Q: What does r2SCAN+U+rVV10 give for Cs2CuCl4 (space group Pnma)?
A: The spin moment of Cu is 0.60 μB.

Q: What does vdW-DF2 give for Tl2Ba2CaCu2O8 (space group I4/mmm)?
A: The spin moment of Cu is 0.00 μB.

Q: What does B3LYP give for Y-124 (space group #65)?
A: The spin moment of Cu is 0.63 μB.

Q: What does PBE0 give for CuV2S4 (space group Fd-3m)?
A: The spin moment of Cu is 0.10 μB and the spin moment of V is 1.72 μB.

Q: What does GGA-PBE give for copper(II) aluminate (space group #227)?
A: The spin moment of Cu is 0.62 μB.

Q: What does LAK give for CuSiO3·H2O (space group R-3)?
A: The spin moment of Cu is 0.74 μB.

Task: estimate the revTPSS result for Ba2CuTeO6 (space group #12).
Answer: spin moment of Cu 0.58 μB

Task: estimate the HSE06+D3 result for Cu3CdTi4O12 (space group #204).
Answer: spin moment of Cu 0.73 μB